Calculated properties

Ge3Si [P-4m2], uniaxial strain ε = -1% along [001] by r2SCAN (remark: without LO-TO splitting) => highest optical phonon frequency at Γ 406 cm-1
MnCoSn2 [P2/m] by r2SCAN (remark: doubtful: it includes the strain energy of another functional's geometry) => formation energy from the elements -0.02 eV per atom
WMoO6 [P2_1], uniaxially strained by -2.25% along [010], zero transverse strain by PBE => calculated minimum vertical band gap 1.569 eV
ZrTi3Si8 [C222], (001) biaxial strain, ε = +0.5% by PET-OMAD-S (machine-learned potential) => average volume per atom 14.5 A^3/atom
NbReS2Te2 [Pmn2_1] by LDA => calculated energy band gap 0.00 eV
Pb2HfTiO6 [P4mm] by PBEsol (remark: doubtful: it includes the strain energy of another functional's geometry) => relative energy vs. the Pmm2 polymorph -5.49 meV per atom
Pd5CuSn6 [P-3m1] by LDA => density ρ 9.513 g/cm³, avg. NN distance r_NN 2.671 Å, a 4.026 Å, c 16.27 Å, average distance from the Pd site to its 8 nearest neighbors 2.706 Å
Sr [C2/m] by PBEsol (remark: doubtful: differences from other cells or methods may come from unequal k-meshes, smearings or other settings) => isotropic shear modulus μ (Hill approximation) 6.93 GPa, Young's modulus E in the Hill approximation 17.56 GPa; vs measured: Sr (Fm-3m): shear modulus = 6.08 GPa; Sr (fcc, Fm-3m): Young's modulus = 16 GPa
cubic Laves phase HfW2 by r2SCAN => lowest optical phonon frequency at Γ (imaginary shown as negative) 133.6 cm-1
EuAg5 [P6/mmm], (0001) biaxial strain, ε = +1% by PBE => net magnetization 1.19 Bohr magnetons per atom
Ba3B2P4 [P2_12_12_1] by PBEsol => calculated energy band gap 1.52 eV
Cu2AsBr [R3m] by PBE+D3 => average volume per atom 20.8 A^3/atom
CuInSe2 [R3m], -2% uniaxial strain along [11-20] by PBEsol => electronic density of states near the Fermi level (within about 0.2 eV) 0.129 states/eV per atom, strain energy 1.699 meV per atom, applied uniaxial stress (σ > 0 for tension) -1.154 GPa
Ga3AlN4 [P-43m], uniaxial strain ε = +1% along [111] by SevenNet-0+D3(BJ) (machine-learned potential) => strain energy 1.166 meV per atom, applied uniaxial stress (σ > 0 for tension) 3.328 GPa
NbTiN2 [P4/mmm] by PBEsol => density ρ 7.042 g/cm³, avg. NN distance r_NN 2.150 Å, a 3.040 Å, c 4.306 Å, average distance from the Ti site to its 6 nearest neighbors 2.151 Å
Tl2Ga2SbBi3 [Pm], -3.6% biaxial strain in the (001) plane by PBEsol => a 4.289 Å, unit-cell edge length b 4.272 Å, c 12.32 Å, density ρ 9.729 g/cm³, avg. NN distance r_NN 2.963 Å, minimum distance from Ga to its nearest neighbors 2.773 Å